1. vacancy on the Si site near the SiO₂-on-4H-SiC(11̄00) interface, 0.2 Å deep in the 4H-SiC at interface 2, bonded to 3 C atoms and 1 O atoms: r2SCAN (remark: one site in one model; the same calculation in HSE06 missed its lab check) disproportionation energy U_eff for 2 D^q → D^(q+1) + D^(q−1), q = -3 0.52 eV
2. intact Si–O bond close to the SiO₂/polar-face GaN interface, 1.3 Å into the amorphous SiO2 from interface 1, the Ga face, (0001), of GaN against SiO2, total charge 0, reaction: among the atoms of Si-O + HCl, a step that breaks O-H and forms O-H: r²SCAN+rVV10 (remark: one path at one site in one model; not checked against measurements) E_FS − E_IS -0.20 eV
3. p(2×2)-O/Pt(111) (0.25 ML, fcc hollow), C atom (in CO; bonded to O, and to Pt of the surface) of the adsorbed product of the step Ru(dmbd)(CO)3 → Ru(dmbd)(CO)2* + CO* (dmbd = 2,3-dimethylbutadiene), areal coverage of 0.94 per square nanometer: PBEsol ΔSCF on r²SCAN+rVV10 geometries (remark: its lab check passed, but had no case like this; the program warned about the relaxation's electronic state; the product may have lower forms) C 1s BE (vs. E_F, one-point calibration to experiment) 286.66 eV
4. gold diffusing through bulk copper: r2SCAN (remark: this method missed its lab check) diffusion activation energy Q, including any defect formation 1.79 eV
5. molybdenum disilicide (space group I4/mmm, tetragonal), Cr at an interstitial site: PBEsol on r²SCAN geometries (remark: not checked against measurements; may not be converged with the cell's size) Cr defect formation energy (reference: elemental bulk Cr) 5.78 eV
6. IrCp(CO)2 adsorbed on Ir(211) precovered with 7.7 NH per nm², 1.82 nm² cell: r²SCAN+rVV10//rev-vdW-DF2 (remark: the same calculation in rev-vdW-DF2 missed its lab check on clean surfaces) adsorbate binding energy (negative = attractive) -3.41 eV
7. Al1 C1 Ti2 (space group P6₃/mmc, hexagonal), vacancy-mediated Ni diffusion, substitutional on the Al site, paired with V_Al: RPBE on r²SCAN geometries (remark: the same calculation in r2SCAN missed its lab check; a lower path may be missing; diffusion in real samples may be far faster) diffusion activation energy at the equilibrium vacancy concentration, bulk Al reference 3.44 eV
8. Ge dangling bond (backed by two Ge and one Si) with B in place of the Ge near the interface of SiO2 on relaxed Si0.25Ge0.75(001), 0.5 angstroms inside the Si₀.₂₅Ge₀.₇₅ from interface 2: HSE06 (remark: one site in one model; shallow levels aren't counted) stable charge state at the VBM of Si₀.₂₅Ge₀.₇₅ 0.00 e, favored charge state under n-type-limit conditions, E_F = E_C of Si₀.₂₅Ge₀.₇₅ -1 e
9. monoclinic ZrO2 (space group P21/c), Si on Zr's site next to Si on Zr's site, charge -1, spin 1/2, about C1 symmetry, nucleus: Zr with 7 O at 2.02 to 2.29 Å, 3.26 Å from the atom with the most spin: PBEsol on HSE06 geometries (remark: hardly checked against measurements for such a metal; this charge is never the stable one; much of the isotropic part may be the PAW potential's error; the isotropic part is numerically unsure by about 3 MHz; the orbital term is left out, and may be large; the isotropic part lacks core polarization) ⁹¹Zr Fermi contact term A_iso 14.4 MHz
10. amorphous ternary oxide containing gallium and zinc in a mole ratio of 5 to 1, Ga atom (bonded to 5 O; to 4 O without the defect; 2.45 Å from the defect) at interstitial H (charge -1; as a hydroxyl; nearest metals Ga at 2.4 Å, Ga at 2.5 Å, Ga at 2.9 Å, Ga at 3.0 Å and Ga at 3.2 Å): LAK on r²SCAN geometries (remark: such values missed their lab check; a learned potential made the glass; metals trap two of the electrons; includes a lasting rearrangement of the glass) ⁷¹Ga QCC (C_Q) -7.3 MHz
11. aqueous cleavage of the Si-O bond of Si(OH)2-O in the ring Si(OH)2O(SiH2O)4 (a cluster model of SiO2) by HF2⁻ with NH4⁺, microsolvated by 3 additional H2O, c(preassociated etchant) = 1 mol/L, associative path: LC-ωPBE-D3(BJ)/SMD//B3LYP-D4 (remark: this method missed its lab check) ΔG_RC relative to isolated reactants (T = 25 °C) 7.2 kJ/mol, activation free energy from the separated reactants to the first transition state (Si–F bond formation) at 25 °C 47.1 kJ/mol, ΔG of the first intermediate (adduct) vs. separated reactants at 25 °C 27.3 kJ/mol, ΔG of the second intermediate vs. separated reactants (adduct, 25 °C) 32.2 kJ/mol, ΔG(TS3, Si–O cleavage) vs. separated reactants at 25 °C 43.6 kJ/mol, G_rel of the product complex (25 °C, reference: infinitely separated reactants) 16.4 kJ/mol
12. dissociation of adsorbed SiH₄ into SiH₃* and H* on the Ni/Si-terminated (111) surface of NiSi at an EtCp precoverage of 1.9 nm⁻², lateral cell area: 1.54 nm²: rev-vdW-DF2 (remark: this method missed its lab check on clean surfaces' barriers; an adsorbed state may be short-lived; the saddle has no imaginary mode on a rigid slab) energy barrier for the surface reaction from the adsorbed initial state 0.19 eV
13. wurtzite aluminum nitride (space group P6₃mc, hexagonal), Hf-for-Al substitution complexed with the Al vacancy, charge -1, spin 1/2, about C1 symmetry, nucleus: Hf with 5 N at 1.93 to 2.54 Å, part of the defect, 4.3 Å from the atom with the most spin: HSE06 (remark: the isotropic part lacks core polarization) ¹⁷⁷Hf Fermi contact hyperfine interaction -0.34 MHz, ¹⁷⁷Hf anisotropic hyperfine parameter b (A∥ = a + 2b) 0.13 MHz
14. bare W(110) surface, O atom (bonded to H, and to 3 W of the surface) of intact adsorbed OH, areal coverage of 0.88 per square nanometer: PBEsol ΔSCF on r²SCAN+rVV10 geometries (remark: its lab check passed, but had no case like this) O 1s BE (vs. E_F, one-point calibration to experiment) 532.82 eV
15. disilicon dinitride oxide (space group Cmc2₁, orthorhombic), Sc-for-Si substitution, total magnetic moment 1 μB for q = 0 and 0 μB for q = -1: r2SCAN (remark: this method missed its lab check) (0/-1) level relative to the valence band maximum 0.33 eV, (0/-1) level's depth below the conduction band minimum 5.30 eV
16. the gas-phase ligand exchange RuF5 + GeH4 → RuHF4 + GeH3F: PBE0-D3(BJ)//ωB97X-D3(BJ) (remark: not checked against measurements) transition-state enthalpy relative to the free reactants at 298 K for the quartet pathway -38.9 kJ/mol